Computed values

Q: What does r²SCAN give for O interstitial in amorphous InGaZnO4 (at a site where it rests at charge 0 as a peroxide ion, with O bonded to Ga at 1.94 Å, In at 2.21 Å, and O bonded to In at 2.10 Å, Zn at 2.17 Å) (remark: a learned potential made the glass; not checked against measurements, and a related check on crystals missed; a single hole may be bound too weakly; one site in one model)?
A: The E_CBM - E(0/-) is 1.25 eV, the E_CBM - E(-/2-) is 0.88 eV, the E(0/-) - E_VBM is 0.00 eV and the E(-/2-) - E_VBM is 0.38 eV.

Q: What does HSE06 (relaxed in HSE06) give for H_i in a-In-Ga-Zn-O (In:Ga:Zn = 4:1:1) (174-atom sample no. 1) (remark: a learned potential made the glass; not checked against measurements; the RPA puts such levels lower in energy)?
A: The E_CBM − ε(+1/-1) for the lowest-energy site at each q (hydride only at q = -1) is -1.27 eV and the depth of the thermodynamic transition level ε(+1/-1) below the CBM, using the most stable site for each charge is -0.92 eV.